Calculated properties

Rh5NiSc6 in Immm, #71
functional: DFT-r2SCAN
density of states at the Fermi level: 0.50 per eV per atom

potassium trichlorocuprate(I) in Pnma, #62
functional: r²SCAN+rVV10
effective mass of electrons along the crystallographic b axis: 0.35 mₑ
me*[001]: 0.50 mₑ
effective mass of electrons along the crystallographic a axis: 0.52 mₑ

ScCuSb2 in P4/nmm
functional: DFT-r2SCAN
average volume per atom: 21.0 Å^3/atom

MoUB4 in Cmmm, #65
functional: DFT-r2SCAN
bulk modulus: 232 GPa